DFT results

RPBE on rescaled rev-vdW-DF2 geometries run on substitutional Si impurity at a lattice site 5.4 Å beneath the (100) surface of Cu (remark: the same calculation in rev-vdW-DF2 missed its lab check on pure metals) finished: substitution energy (Si taken from solid Si, Cu returned to solid Cu) = -0.24 eV
transition-state theory on ωB97M-V//r2SCAN+rVV10 run on methylated amorphous SiO2 (a model of SiOCH), with 2.8 Si-CH3 and 1.4 OH per nm², carrying the product of C-H* + RuO4 → C-(RuO4·H)*, reaction RuO2(OH)(μ-O)* + H2 → RuHO(OH)2(μ-O)*, at a gas pressure of 10 Pa, in a 1.45 nm² simulation cell (remark: not checked against measurements; one patch of a glass that a learned potential made; the slab may have a lower form) finished: Arrhenius activation energy of the reaction from the adsorbed state (250 °C) = 1.27 eV, log10 of the rate constant of the reaction from the adsorbed state in s⁻¹ (250 °C) = -1.7, log10 of the reverse rate constant in s⁻¹ (250 °C) = -8.1, log10 of the forward rate per site in s⁻¹, ignoring the reverse reaction (250 °C) = -9.8
r2SCAN+rVV10 run on wurtzite Al0.75Sc0.25N with Y on 16.7% of the cation sites, stress-free, one quasi-random Al28Sc12Y8N48 cell finished: longitudinal sound speed along c at open circuit = 8.07 km/s
r2SCAN+rVV10 + SOC run on C at the Se site of monolayer SnSe in its puckered, phosphorene-type phase (free-standing) (remark: depends on the cell's size; one charge is never the lowest in HSE06 (negative U); such values missed their lab check) finished: transition level above valence band (+1/0) = -0.17 eV, transition level below conduction band (+1/0) = 1.47 eV, transition level relative to the vacuum level (+1/0) = -4.81 eV